Computed values

r²SCAN gives Ti2Co2Pt2ZnAl in P-4m2, No. 115 a bulk modulus of 187 GPa.